Calculated properties

N substituting for O at the 180° domain wall on (010) in ferroelectric orthorhombic (Pca2_1) Hf0.5Zr0.5O2, with the tetragonal pattern kept and the polar layers in register, cations ordered in planes that alternate along c, at -1% biaxial strain across the polar axis, charge -1, defect at (0.25, 0.75, 0.25) of the non-polar parent's cell, 3-fold O site, one defect per 53 Å² of wall, wall moving with oxygen staying in its cation tetrahedron
functional: LDA on r2SCAN+rVV10 geometries
remark: not checked against measurements; may be far too low, as this method favours a form midway through the step
barrier for the same area of wall without the defect: 0.025 eV

Fe substituting for Hf at the 180° domain wall on (010) in ferroelectric orthorhombic (Pca2_1) Hf0.5Zr0.5O2, Pbca-type DW (tetragonal-mode reversal, no polar-layer shift), alternating (001) cation planes, charge state -1, defect site (0, 0, 0) of the nonpolar parent, 53 Å² of DW per defect, DW migration with O crossing the cation plane
functional: r2SCAN+rVV10
remark: not checked against measurements
barrier for the same area of wall without the defect: 0.743 eV

Nb substituting for Hf at the 180° domain wall on (100) in ferroelectric orthorhombic (Pca2_1) HfO2, reversed-tetragonal wall with registered polar layers, Q = +1, defect located at (0, 0, 0) in the non-polar parent's cell, one defect per 51 Å² of domain wall, DW motion with oxygen crossing the cation layer
functional: r2SCAN+rVV10
remark: not checked against measurements
barrier for the same area of wall without the defect: 0.097 eV

Zr_Zn substitutional defect at the 180° DW on (21-30) in wz-ZnO, IDB*-type boundary kinked every 2½ cells, advancing by displacement of its kinks, defect in the +2 charge state, 89 Å² of wall per defect
functional: r2SCAN+rVV10
remark: not checked against measurements
barrier for the same area of wall without the defect: 0.491 eV

Ba_Al substitutional defect at the 180° DW on (11-20) in wz-AlN, armchair inversion domain wall, charge state q = -1, areal defect density 1/(107 Å²), flat-wall motion
functional: PBEsol on r2SCAN+rVV10 geometries
remark: not checked against measurements
barrier for the same area of wall without the defect: 1.873 eV

interstitial O at the 180° DW on (100) of polar orthorhombic HfO2, space group Pca21, reversed-tetragonal wall with registered polar layers, Q = -2, defect located at (0, 0, 0.5) in the non-polar parent's cell, one defect per 51 Å² of domain wall, DW motion with oxygen crossing the cation layer
functional: HSE06 on r2SCAN+rVV10 geometries
remark: not checked against measurements
barrier for the same area of wall without the defect: 0.097 eV

Mg substituting for Hf at the 180° domain wall on (100) in ferroelectric orthorhombic (Pca2_1) HfO2, defect at (0, 0, 0) of the nonpolar prototype cell, charge state -2, one per 51 Å² of a wall that preserves the tetragonal pattern and polar-layer registry and moves with each O staying in its cation tetrahedron
functional: PBEsol on r2SCAN+rVV10 geometries
remark: not checked against measurements; depends on the cell's width
barrier for the same area of wall without the defect: 0.321 eV

Mn_Al substitutional defect at the 180° DW on (11-20) in wz-AlN, armchair inversion domain wall, charge state q = -1, areal defect density 1/(107 Å²), flat-wall motion
functional: LDA on r2SCAN+rVV10 geometries
remark: not checked against measurements
barrier for the same area of wall without the defect: 1.946 eV